PdCuSc$_3$ (P2/m, No. 10) | PET-OMat-S (machine-learned potential) | bulk modulus B: 76 GPa
Ta4CoRh (F-43m) | DFT-HSE06 (remark: not the ground state; doubtful) | bulk modulus B: 180 GPa
Al5PtPd2 (I4/mmm), on the lattice of Al5PtNi2 | EAM (force field) | bulk modulus B: 174 GPa
ZnNiFe$_2$C (P4/mmm, No. 123), in the Fe$_2$NiZnN lattice | PET-OMat-S (machine-learned potential) | bulk modulus B: 164 GPa
Co$_5$Pt (P$\bar{6}$2m, No. 189) | DFT-PBEsol | bulk modulus B: 248 GPa
HfY$_5$N$_6$ (C2/m, No. 12) | DFT-PBEsol | bulk modulus B: 188 GPa
Ag1 Al5 Mo1 Nb1 (Pmm2) | PET-OMAD-S (machine-learned potential) | bulk modulus B: 129 GPa
TaCu3 (Fm-3m) | PET-OMAD-S (machine-learned potential) | bulk modulus B: 176 GPa
Al$_8$Ga$_4$AuPtLa$_2$ (I4/mmm, No. 139) | DFT-HSE06 | bulk modulus B: 95 GPa
Co$_2$Pt (Fd$\bar{3}$m, No. 227) | DFT-PBEsol | bulk modulus B: 247 GPa
Al$_8$P$_5$As$_3$ (Amm2, No. 38) | DFT-r2SCAN | bulk modulus B: 85 GPa
Pd$_2$PtLi (P4/mmm, No. 123), in the MgPtPd$_2$ lattice | DFT-PBEsol | bulk modulus B: 114 GPa
CoCuAl (I4mm) | PET-OMat-S (machine-learned potential) | bulk modulus B: 152 GPa
AlNi$_5$Re (P4/mmm, No. 123) | DFT-PBEsol | bulk modulus B: 180 GPa
Pd$_2$RhNiMg$_4$Sb$_4$ (I222, No. 23) | PET-OMat-S (machine-learned potential) | bulk modulus B: 72 GPa
NiPt$_2$Rh$_3$ (C2/m, No. 12) | DFT-r2SCAN | bulk modulus B: 248 GPa
Zn$_2$PbTl$_2$S$_4$ (C2/m, No. 12) | SevenNet-l3i5 (machine-learned potential) | bulk modulus B: 26 GPa
BaSiOSe$_2$ (P2$_1$2$_1$2$_1$, No. 19), in the SrSiOSe$_2$ lattice | DFT-HSE06 | bulk modulus B: 39 GPa
Hf$_3$WS$_4$Se$_4$ (R3m, No. 160) | SevenNet-l3i5 (machine-learned potential) | bulk modulus B: 39 GPa
AlYBaO$_4$ (Imma, No. 74) | SevenNet-0 (machine-learned potential) | bulk modulus B: 99 GPa
MgSr$_2$H$_6$ (P$\bar{3}$m1, No. 164) | DFT-r2SCAN | bulk modulus B: 47 GPa
InPd$_3$ (Pm$\bar{3}$m, No. 221) | DFT (LDA) | bulk modulus B: 191 GPa
CdNaBr$_3$ (R$\bar{3}$, No. 148) | MACE-MPA-0 (machine-learned potential) | bulk modulus B: 20 GPa
AgAu$_6$Ti (C2/m, No. 12) | EAM (force field) | bulk modulus B: 148 GPa